Calculations on the band of the symmetric Mo-N stretch of NH bonded to three Mo (one mode per cell) at the reacting site after the step NH2* → NH* + H* (earlier: NH2 is adsorbed alone) on bare Mo(110) (1.1 nm² cell) with DFT (PBEsol) (remark: such values missed their lab check in r2SCAN+rVV10; the product may have lower forms) yield a harmonic frequency of 566 cm-1.

With HSE06 on r2SCAN geometries, we obtain for InSb (F-43m) at a substitutional Si doping level of 4.5×10²⁰ cm⁻³ (In-site dopant fraction x = 3.12%) (periodic array of neutral dopants, at the undoped r2SCAN+rVV10 lattice, no spin-orbit coupling) (remark: this method missed its lab check; the sampled k-points may miss some valleys) an optical effective mass of electrons m*_opt of 0.172 m_e and an ω_p (unscreened) of 1.90 eV.

Calculations on arsenic-substituted GaN in the layered hexagonal structure held planar, with 2.08% of anion sites occupied by As (stress-free, Ga48N47As cell) with r2SCAN+rVV10 (remark: the same calculation in HSE06 missed its lab check) yield a computed band-gap energy (counting any defect levels) of 1.6 eV.

With HSE06 ΔSCF, we obtain for an O atom (bonded to 2 Si at 1.61 to 1.65 Å with an angle of 134°; 3.4 Å from the defect's centre; 1.3 Å into the amorphous SiO2 from the interface) at a Ge dangling bond (backed by two Si and one Ge) (charge -1; 0.7 Å into the Si0.5Ge0.5 from the interface) in a stack of SiO2/relaxed Si0.5Ge0.5(001) (remark: atoms' shifts narrowly missed their lab check; one small model of the interface; the alloy is an ordered stand-in) a ΔE_B(O 1s) referenced to the average line position inside the a-SiO2 layer without the defect of -1.40 eV.

Calculations on an O atom (neighbours Ga at 1.84 Å (which has 4 O), In at 2.11 Å (6 O), In at 2.20 Å (5 O)) in amorphous InGaZnO4 of low density (4.75 g/cm³) (defect-free, quenched sample 7, 1 eV broadening, energy scale calibrated to ZnO's measured peak) with r2SCAN with half a core hole (remark: not checked against measurements; a learned potential made the glass) yield a cross section at the 1st of 4 maxima in the O K-edge NEXAFS spectrum of 1.23 Mb, a σ_peak (O K-edge, 2nd of 4 peaks) of 0.88 Mb, a photoabsorption cross-section σ at the 3rd of 4 O K-edge peaks of 0.75 Mb and a σ_peak (O K-edge, peak 4 of 4) of 0.65 Mb.

Calculations on Zn+Mo co-substituted AlN in the zinc blende structure (cation site fractions: Zn 25%, Mo 8.33%) (stress-free, one quasi-random Al32Zn12Mo4N48 cell) with HSE06 on r2SCAN+rVV10 geometries (remark: not checked against measurements; an electronic state is unsure) yield a valence band offset relative to the wurtzite phase (anion-aligned) of -0.37 eV and a conduction band minimum relative to that of the wurtzite phase, anion-aligned of 0.42 eV.

With HSE06 hybrid DFT, we obtain for Al on Si's site next to F on O's site in Si2N2O in Cmc21 (charge -1, spin 1/2, about C1 symmetry, nucleus: O with 2 Si at 1.62 to 1.63 Å, 3.9 Å from the atom with the most spin) (remark: this charge is never the stable one) a Fermi contact hyperfine coupling a_iso of ¹⁷O of -8.96 MHz, an anisotropic part b of the ¹⁷O hyperfine interaction (A∥ = a_iso + 2b) of -0.62 MHz, a ¹⁷O quadrupolar coupling constant C_Q of -5.37 MHz, a η_EFG of 0.08, an integrated spin magnetization in the atom's Voronoi volume of 0.005 electrons and a PAW-sphere s spin population of the atom of 0.001 electrons.

Calculations on an O atom (bonded to 4 In; 2.88 Å from the defect) at an O vacancy holding one H (charge -1; as H on metal; the missing O was bonded to 3 In; nearest metals In at 2.0 Å, In at 2.1 Å, In at 2.3 Å, In at 3.1 Å and In at 3.3 Å) in amorphous oxide with a metal composition of In:Ga:Zn = 4:1:1 with r2SCAN meta-GGA (remark: not checked against measurements; a learned potential made the glass; metals trap two of the electrons, and in HSE06 such forms are almost never as stable as charge +1; includes a lasting rearrangement of the glass; without the cell's charged background, about 0.2 eV higher per unit of positive charge; with the core hole its sign may differ) yield an initial-state O 1s core-level binding energy shift relative to the O average in the defect-free film of 0.21 eV and an initial-state oxygen 1s core-electron binding energy minus that of the same atom without the defect of 0.16 eV.

Calculations on the band of the antisymmetric deformation of SnH3 bonded to Si (2 modes per cell) at the reacting site after the step SnH4(g) → SnH3* + H* (at two bonded surface atoms (bare Si and bare Si)) on H/Si(110) (H-capped everywhere but the reacting site) (1.3 nm² cell) with DFT (PBEsol) (remark: the product may have lower forms) yield a harmonic vibrational frequency (intensity-weighted average) of 683 cm-1.

With DD-PBE0 on HSE06 geometries, we obtain for a Pb_Ga center in β-gallium(III) oxide (charge 0, spin 1/2, on the Ga site with 6 O at a mean 2.00 Å, about Cs symmetry, nucleus: O with 2 Ga at 1.81 Å and 1 Pb at 2.19 Å, 2.19 Å from the atom with the most spin) (remark: this charge is never the stable one) a Fermi contact hyperfine coupling a_iso of ¹⁷O of -120 MHz, an anisotropic part b of the ¹⁷O hyperfine interaction (A∥ = a_iso + 2b) of -16.3 MHz, a ¹⁷O quadrupolar coupling constant C_Q of 6.42 MHz and an integrated spin magnetization in the atom's Voronoi volume of 0.105 electrons.

With r2SCAN+rVV10, we obtain for (0001)-oriented wurtzite Al0.67Sc0.33N between shorted (110)-oriented molybdenum electrodes (8 cation planes thick, ordered alloy with zigzag chains of the rarer cation, bcc Mo strained to fit the film, single domain, with In in place of all the outermost cations at its top interface, polarized toward the top interface, planes counted from the interface that the polarization points away from) (remark: not checked against measurements; an interface reacted) a layer-resolved density of states at E_F for cation layer 1 of 0.043 per eV per cation, a layer-resolved density of states at E_F for cation layer 2 of 0.0047 per eV per cation, a layer-resolved density of states at E_F for cation layer 3 of 0.00063 per eV per cation, a layer-resolved density of states at E_F for cation layer 4 of 0.00011 per eV per cation, a layer-resolved density of states at E_F for cation layer 5 of 0.00019 per eV per cation and a layer-resolved density of states at E_F for cation layer 6 of 0.0012 per eV per cation.

Calculations on randomly placed Nb atoms on Ni sites in NiSi in Pnma (6.2 per 100 lattice sites, or 12% of the Ni sites, atoms at rest, averaged over directions) with LDA + Kubo-Greenwood on PBEsol geometries (remark: a cell changed shape, which a film might not allow; not fully relaxed) yield a ρ_0 of 171 micro-ohm cm and a residual resistivity per unit defect concentration of 27 μΩ cm per % of sites.